Task: estimate the PBE0@PBE result for the (001) surface of HfO$_{4}$Sn (P2$_{1}$/c, #14) (5.3 Å thick).
Answer: valence band maximum below the vacuum level 8.51 eV

Q: What does optB88-vdW give for BaSO3 (Pnma) (remark: doubtful: it includes the strain energy of another functional's geometry)?
A: The heat of formation is -2.43 eV per atom.
When BaSO3 (P21/m) is measured, the formation enthalpy is -282.6 kcal/mol, or -2.451 eV/atom (298 K).

Task: estimate the DFT (PBEsol) result for a neutral V$_\text{O}$ center (next to 1 Ir and 2 Ti) in IrO$_{4}$Ti (Cmmm, #65) (24 atoms/cell).
Answer: electronic density of states near the Fermi level (within about 0.4 eV) 0.434 states/eV per atom

Task: estimate the DFT-LDA result for an As$_\text{Se}$ center (site 2 of 5) in Se$_{5}$Ta$_{2}$Te$_{3}$W$_{2}$ (P3m1, #156) (1/15 substitution) (remark: doubtful: it includes the strain energy of another functional's geometry).
Answer: energy of substitution 1.71 eV

Task: estimate the DFT (PBE) result for a neutral N vacancy (next to 1 In and 3 Sc) in ScIn3Al2N6 (P3m1) (36-atom cell).
Answer: total magnetization of the cell 1 μ_B and largest atomic spin magnetic moment 0.118 μ_B

Task: estimate the DFT (PBEsol) result for the (100) surface of MoN$_{5}$Ti$_{4}$ (C2/m, #12) (17.2 Å thick).
Answer: electronic density of states near the Fermi level (within about 0.2 eV) 0.383 states/eV per atom

Task: estimate the SevenNet-l3i5 (machine-learned potential) result for O$_{6}$PbSrTiZr (Pm, #6).
Answer: V/N 14.1 Å3/atom

Task: estimate the DFT (PBE) result for MoO$_{3}$S$_{6}$W$_{2}$ (Cmmm, #65).
Answer: heat of formation -0.75 eV per atom